DFT results

A Si atom occupying a Hf lattice site neighboring a C atom occupying an O lattice site (Si(Hf)–C(O)) in ordered Hf0.5Zr0.5O2 (space group Pc, #7) (polar o-phase, (001) planes stacked Hf/Zr/Hf/Zr, q = -2, O site with 2 × d(Hf–O) of 2.13–2.25 Å and 2 × d(Zr–O) of 2.13–2.26 Å) was studied in r2SCAN (remark: such values missed their lab check), where its O 1s XPS binding energy shift from the pristine host (initial-state approximation, one atom 3.1 Å away from the defect center) equals -0.34 eV, its O 1s XPS binding energy shift from the pristine host (initial-state approximation, one atom 3.2 Å away from the defect center) equals -0.26 eV, its O 1s XPS binding energy shift from the pristine host (initial-state approximation, one atom 3.4 Å away from the defect center) equals -0.21 eV, its O 1s XPS binding energy shift from the pristine host (initial-state approximation, one atom 3.6 Å away from the defect center) equals -0.43 eV and its O 1s XPS binding energy shift from the pristine host (initial-state approximation, one atom 3.9 Å away from the defect center) equals -0.19 eV.

Within r2SCAN, a Mg atom occupying a Si lattice site neighboring a Ge atom occupying a Si lattice site (Mg(Si)–Ge(Si)) in low quartz (silicon(IV) oxide) (net charge -2 e) (remark: such values missed their lab check) is found to have an initial-state O 1s core-level shift (CLS, binding-energy scale) from pristine bulk for one atom in the shell 3.1 Å from the defect center, higher in value of the shell's 2 site classes of -1.64 eV, an initial-state ΔEB(Si 2p), defective minus perfect crystal, for a single atom 3.5 Å from the defect centre (lower signed value of 2 site types there) of -2.50 eV, an initial-state Si 2p core-level shift (CLS, binding-energy scale) from pristine bulk for one atom in the shell 3.5 Å from the defect center, higher in value of the shell's 2 site classes of -1.45 eV, an O 1s XPS binding energy shift from the pristine host (initial-state approximation, one atom 3.7 Å away from the defect center) of -1.75 eV, a Si 2p XPS binding energy shift from the pristine host (initial-state approximation, one atom 3.8 Å away from the defect center) of -2.49 eV and a Si 2p XPS binding energy shift from the pristine host (initial-state approximation, one atom 3.9 Å away from the defect center) of -1.36 eV.

Within r2SCAN, a Ga atom occupying a Zr lattice site (Ga(Zr)) in monoclinic zirconium(IV) oxide (space group P21/c, #14) (net charge -1 e) (remark: such values missed their lab check) is found to have an O 1s XPS binding energy shift from the pristine host (initial-state approximation, one atom 1.9 Å away from the defect center) of -0.26 eV, an initial-state ΔEB(O 1s), defective minus perfect crystal, for a single atom 2.0 Å from the defect centre (lower signed value of 2 site types there) of -0.34 eV, an initial-state O 1s core-level shift (CLS, binding-energy scale) from pristine bulk for one atom in the shell 2.0 Å from the defect center, higher in value of the shell's 2 site classes of -0.26 eV, an initial-state ΔEB(O 1s), defective minus perfect crystal, for a single atom 2.1 Å from the defect centre (lower signed value of 2 site types there) of -0.37 eV, an initial-state O 1s core-level shift (CLS, binding-energy scale) from pristine bulk for one atom in the shell 2.1 Å from the defect center, higher in value of the shell's 2 site classes of -0.26 eV and an O 1s XPS binding energy shift from the pristine host (initial-state approximation, one atom 2.2 Å away from the defect center) of -0.32 eV.

A H interstitial neighboring a C atom occupying an O lattice site (H(i)–C(O)) in alpha-aluminum(III) oxide (net charge -1 e) was studied in r2SCAN (remark: such values missed their lab check), where its O 1s XPS binding energy shift from the pristine host (initial-state approximation, one atom 2.9 Å away from the defect center) equals -0.68 eV and its O 1s XPS binding energy shift from the pristine host (initial-state approximation, one atom 3.0 Å away from the defect center) equals -0.74 eV.